DFT results

formula	space group	case	theory	result
ordered Sn₀.₂Ge₀.₁Si₀.₇	Imm2	sheared by +4.5% between the [001] and [100] axes	PBEsol	strain energy per atom 8.046 meV atom⁻¹; shear stress 2.526 GPa
Sr₂ZrO₄	Pbam	under biaxial strain of +1% in the (010) plane	MACE-MPA-0+D3(BJ) (machine-learned potential)	strain energy per atom 1.758 meV atom⁻¹; avg. in-plane stress (+ = tension) 1.841 GPa